Crystal	Symmetry	Functional	Compression modulus [GPa]
Cs2Te5	Cmcm	r2SCAN+rVV10	17
Sc2NF	R-3m	DFT (r2SCAN)	115
Ti2Ta2NbC5	C2/m	DFT (r2SCAN)	304
GaSnO3	P-31m	DFT (r2SCAN)	109